Calculated properties

SrCrMn2F8 [Cmmm], (100) surface, 7.0 Å film | r²SCAN+rVV10 (remark: not the ground state) | net magnetic moment μ: 1.17 μB/atom